Crystal & Symmetry & Case & Functional & m$_{e}$* [m0] \\
\hline
beta-CdH$_{2}$O$_{2}$ & - & nanosheet, 4 monolayers & DFT-r2SCAN & 0.32 \\
AsO$_{4}$P & Pnma & - & rev-vdW-DF2 & 1.17 \\